DFT results

When MgAgAu (No. 63) is calculated with DFT-r2SCAN, the free-carrier plasma energy without interband screening is 7.17 eV, the minimum unscreened plasma energy over polarizations is 6.65 eV, the plasmonic quality factor −ε1/ε2 at 633 nm is 1.9, the solar absorptance of an opaque sample is 19 %, the T_vis of a 10 nm film is 36 % and the hyperbolic bandwidth is 0.00 eV.
When KGd2AgS4 (Cmcm) is calculated with DFT-r2SCAN, the magnetic moment is 0.00 Bohr magnetons per atom.
When HfNbNiGe2 (No. 12) is calculated with DFT-r2SCAN, the per-atom electron population of the occupied Ge(4s) states is 1.3, the normalized first moment of the occupied Ge 4s projected density of states about EF is -9.83 eV, the per-atom electron population of the occupied Ge(4p) states is 3.0 and the normalized first moment of the occupied Ge 4p projected density of states about EF is -4.03 eV.
We ran DFT-r2SCAN on CaCu2P2 (No. 139) and found that its mean interband ε″ (800–2500 nm) is 7.2.
We ran r2SCAN+U+rVV10 on CuMn2O6 (No. 162) and found that its computed energy band gap is 0.28 eV.
We ran DFT-r2SCAN on SrLaPtAu (Amm2) and found that its V/N is 27.0 Å^3/atom.
We ran DFT-r2SCAN on YSc2ZrAs4 (P2/m) and found that its PDOS(EF) of yttrium 4d orbitals per eV per atom of Y is 0.23, its PDOS(EF) of scandium 3d orbitals per eV per atom of Sc is 0.29, its PDOS(EF) of zirconium 4d orbitals per eV per atom of Zr is 0.62, its PDOS(EF) of arsenic 4s orbitals per eV per atom of As is 0.003 and its PDOS(EF) of arsenic 4p orbitals per eV per atom of As is 0.080.
We ran DFT-r2SCAN on SrNi2Zn2 (No. 70) and found that its free-carrier plasma energy without interband screening is 3.02 eV, its minimum unscreened plasma energy over polarizations is 2.85 eV, its lowest-energy plasmon is 11.16 eV, its plasmonic quality factor −ε1/ε2 at 633 nm is 0.35, its solar absorptance of an opaque sample is 39 % and its T_vis of a 10 nm film is 30 %.
When C2H10Ga2Ge4N2O12 (No. 2) is calculated with r2SCAN+rVV10, the computed energy band gap is 4.40 eV.
When YRuCuSi2 (No. 119) is calculated with DFT-r2SCAN, the electronic density of states at the Fermi level N(EF) is 0.44 per eV per atom.
We ran r2SCAN+rVV10 on recoil-free γ-ray resonance absorption by tin-119 in Y6SnSe5 (No. 12) and found that its δ(Sn) relative to CaSnO3 or SnO2 is 1.86 mm/s and its ΔEQ(Sn) is -0.01 mm/s.
When Pd8InBi2 (No. 71) is calculated with DFT-r2SCAN, the G-modulus is 37.6 GPa, the Young's modulus E is 103 GPa, the ν is 0.37, the density ρ is 11.8 g cm⁻³, the bulk modulus of elasticity is 136 GPa and the AU is 0.76.